DFT-HSE06 gives Sr₂RhGa (11-20) (R3m) (4.3 Å slab) an electron work function of 2.48 eV.
vdW-DF-cx gives IrCuAl₂ (Cmme) a density of states N(E) averaged over approximately EF ± 0.4 eV of 0.087 states/eV per atom.
DFT-r2SCAN gives La₄Te₃S (R-3m) an a of 4.443 Å and a length of lattice vector c of 44.81 Å.
r²SCAN+rVV10 gives Sr₂TcO₄ (001) (I4/mmm) (12.8 Å slab) an electron work function of 2.00 eV.